* amorphous InGaZnO4 (a-InGaZnO4), O atom (bonded to 3 In and 1 Ga; 2.63 Å from the defect) at interstitial H (charge -1; as H on metal; nearest metals Ga at 1.6 Å, Ga at 2.6 Å, In at 2.7 Å, Zn at 2.9 Å and Ga at 3.0 Å): r2SCAN (remark: such values missed their lab check; a learned potential made the glass; usually not the lowest form at this charge) C_Q(¹⁷O) -2.38 MHz, ηQ 0.48
* a-SiO2 (4.1 Si-CH3/nm²), F atom (bonded to Si of the surface) of reacted NF3 (split into CH3F2N (with CH3 from the slab, with no bond to the surface) and F (on Si)), coverage 0.69 per nm²: PBEsol ΔSCF on r2SCAN+rVV10 geometries (remark: its lab check passed, but had no case like this; one small patch, and a learned potential made the glass; other products may be lower) F 1s core-electron binding energy (CEBE) from the adsorbate-free substrate's vacuum level on a scale anchored to one measured line 691.83 eV
* the Σ65 (810)[001] symmetric tilt grain boundary in fcc Ir: PBEsol + spin-orbit coupling + Landauer transport (remark: the same calculation in r2SCAN missed its lab check) specific resistance 0.443 fΩ m², mean electron reflectance 46.1 %, G/A (Landauer) 1.039 ×10¹⁵ S/m²
* adsorbed Cl2 on a bare monoclinic HfO2 (-111) surface, coverage 0.76 per nm², intact: r2SCAN+rVV10 (remark: at best metastable, as a reacted form is lower in r2SCAN+rVV10) shortest adsorbate–surface Cl–Hf distance 2.65 Å, largest adsorption-induced change in Cl-Cl bond length 0.075 Å